DFT results

the gas-phase ligand exchange SiHCl3 + BBr3 → SiHBrCl2 + BBr2Cl; PBE0-D3(BJ)//ωB97X-D3(BJ) (remark: not checked against measurements); activation enthalpy at 298 K (from separated reactants, singlet path) 106.4 kJ/mol
ligand-exchange pathway from RhH(CO)<sub>4</sub> + In(CH<sub>3</sub>)<sub>3</sub> to Rh(CH<sub>3</sub>)(CO)<sub>4</sub> + InH(CH<sub>3</sub>)<sub>2</sub> in the gas phase; ωB97M-V//ωB97X-D3(BJ) (remark: not checked against measurements; a far lower saddle may exist); activation enthalpy at 298 K (from separated reactants, singlet path) 163.3 kJ/mol